Calculated properties

Q: What does DFT-r2SCAN give for SrSmGaO4 in Pna21?
A: The distance from the electrons' edge to the other spin's is 0.00 eV, the electrons' distance to the next band at their edge is 0.25 eV, the holes' least distance to the next band, among the states near their edge is 0.00 eV, the hole mass in the lightest direction is 0.83 mₑ, the distance from the holes' edge to the other spin's is 0.00 eV and the holes' distance to the next band at their edge is 0.00 eV.

Measurements on Pd4S (P-421c) find a density of 10.27 g/cm³ (single crystal, 298 K).
Task: estimate the DFT-r2SCAN result for tetragonal tetrapalladium sulfide (Pd4S) in P-421c, No. 114.
Answer: density 10.20 g/cm³, energy above competing phases -2 meV/atom, cohesive energy 4.09 eV/atom and states at Fermi level 0.49 per eV per atom

Q: What does DFT-r2SCAN give for orthorhombic FeCu in Cmme, No. 67?
A: The shear modulus is 41 GPa and the Young's modulus is 113 GPa.

Q: What does DFT-r2SCAN give for monoclinic Cr2Te4O11 in P21, No. 4?
A: The shear modulus is 35 GPa and the Young's modulus is 87 GPa.

Q: What does DFT-PBEsol give for the orthorhombic Ni3B4 (010) surface in Immm, No. 71 (spin polarisation off)?
A: The surface energy is 1.67 J/m².

Q: What does DFT-r2SCAN give for Rb2Sc6Se9 in P-31m?
A: The bulk modulus is 43 GPa.

Q: What does HISS give for kotoite-type cadmium orthoborate?
A: The calculated band gap by HISS is 4.20 eV and the calculated excess of the least direct gap over the band gap by HISS is 0.00 eV.

Task: estimate the DFT-r2SCAN result for orthorhombic CsCeZnS3 in Cmcm, No. 63.
Answer: bulk modulus 27 GPa

Task: estimate the DFT-r2SCAN result for orthorhombic CaNiSi2 in Cmcm, No. 63.
Answer: volume 16.7 Å³ per atom

Task: estimate the DFT-HSE06 result for rhombohedral AgVF6 in R-3, No. 148.
Answer: calculated band gap 3.02 eV

Task: estimate the DFT-r2SCAN result for cubic YVRu2 in Fm-3m, No. 225.
Answer: shear modulus 54 GPa and Young's modulus 146 GPa

Task: estimate the r2SCAN+rVV10 result for trigonal ZrSeS in P-31m, No. 162.
Answer: volume 24.4 Å³ per atom